Simulation summary

[ωB97X-D3(BJ)] gaseous MoCl4(OH)⁻, triplet, anion of: tetrachloro(hydroxo)molybdenum: max. Hirshfeld spin on any one Cl atom = 0.11, Hirshfeld Nα − Nβ for the hydroxo ligand = 0.04